First-principles data

Calculations on Ag2Cd4PtRh (P4/mmm, No. 123) with r²SCAN+rVV10 yield a density of 11.52 g cm⁻³, an E_compound − E_competing phases of 25 meV per atom, an E_coh per atom of 3.13 eV/atom and a N(E_F) of 0.35 per eV per atom.
Calculations on La2Pt4RhSi3 (Ibam, No. 72) with r²SCAN yield a density of 11.21 g cm⁻³, an E_compound − E_competing phases of 13 meV per atom, an E_coh per atom of 6.17 eV/atom and a N(E_F) of 0.49 per eV per atom.
With r²SCAN, we obtain for Al5CeLu2Sc2 (R-3m, No. 166) a shear modulus of 39 GPa and a Young's modulus of 98 GPa.
With r²SCAN+U, we obtain for K3Co2F7 (I4/mmm) a calculated min. direct gap of 3.91 eV.
With optB86b-vdW, we obtain for La4InI5 (C2/m) a net magnetic moment μ of 0.00 μB per atom.
Calculations on C5Lu2Ni2Sc2 (Pmm2, No. 25) with r²SCAN yield a net magnetic moment μ of 0.00 μB per atom.
Calculations on Cs2Pd3Tl5 (R-3m) with r²SCAN yield a net magnetic moment μ of 0.00 μB per atom.
With GGA-PBE, we obtain for Bi2O6Te (Cmce, No. 64) a density of 8.45 g cm⁻³ and an E_coh per atom of 4.02 eV/atom.
Calculations on Ir2P2Pm (P4/nmm, No. 129) with r²SCAN yield an atomic volume of 16.4 Å^3/atom.
Calculations on TcO3·H2O (Cm) with r²SCAN yield a ΔE_f of -1.22 eV/atom.
Calculations on HfMnO3 (R-3, No. 148) (double counting: following, kelvin: 600) with PBEsol+DMFT at 600 K, paramagnetic yield a paramagnetic bandgap E_g calculated with DMFT of 4.7 eV, a DMFT long-time local moment along one axis in the paramagnetic state, maximum over sites of 4.9 μ_B and a highest DMFT-calculated instantaneous local moment along the quantization axis of 4.87 μ_B.
Calculations on Hf6NiGe2 (I4/m) with r²SCAN yield a ΔE_f of -0.56 eV/atom.